* cubic Laves phase CaPd$_{2}$, under an applied pressure of 3 GPa: SevenNet-l3i5 (machine-learned potential) (remark: without LO-TO splitting) top zone-centre optical mode 250 cm-1
* SnSi$_{2}$CGe$_{2}$ in P3m1, #156: PBEsol average volume per atom 19.4 Å^3/atom